We ran PBEsol on CoHfPd (I4mm) and found that its formation energy is -0.37 eV per atom. When Ir2PdZr (P4/mmm) is calculated with PET-OMAD-S (machine-learned potential), the formation energy is -0.72 eV per atom. We ran PBEsol on Al2Y3Zn4 (C2/m) and found that its formation energy is -0.46 eV per atom. When MgNi2Si2Zn3 (P3m1) is calculated with PBEsol, the formation energy is -0.28 eV per atom. We ran rMS-RPBEl on TaW2 (Fd-3m) and found that its formation energy is 0.07 eV per atom. We ran PBEsol on Mg2Ni2Si3 (C2/m) and found that its formation energy is -0.42 eV per atom. When Mg2Sc2Ti (I4/mmm) is calculated with OFR2, the formation energy is -0.01 eV per atom. We ran r2SCAN on GeSi3Ti3Zr (Pm) and found that its formation energy is -0.78 eV per atom. When Al2O6PbZr (R32) is calculated with MACE-MPA-0 (machine-learned potential), the formation energy is -2.67 eV per atom. We ran PBEsol on CCo2LiRh (P4/mmm) and found that its formation energy is 0.00 eV per atom. We ran MACE-MPA-0 (machine-learned potential) on MoSi4W2Zr (C2/m) (remark: doubtful: it relaxed to a cell whose proportions differ from the given one's by over 8%) and found that its formation energy is -0.05 eV per atom. When Cd2PtY3 (P-3m1) is calculated with SevenNet-0 (machine-learned potential), the formation energy is -0.63 eV per atom. When Ca2HgMgP4 (I-4m2) is calculated with SOGGA (remark: doubtful: it includes the strain energy of another functional's geometry), the formation energy is -0.54 eV per atom. We ran PBEsol on BaCa2Cd (Cmcm) and found that its formation energy is -0.16 eV per atom. When Au3Cu3Sn2 (Pmmm) is calculated with WC (remark: doubtful: it includes the strain energy of another functional's geometry), the formation energy is 0.01 eV per atom. When C6H6Al2F2O4 (P-1) is calculated with r2SCAN+D4, the formation energy is -1.06 eV per atom.